DFT results

crystal	symmetry	method	density [g/cm³]	cohesive energy [eV/atom]	states at Fermi level [per eV per atom]
UZr2TaN4	R3m	r2SCAN	11.16	7.15	0.38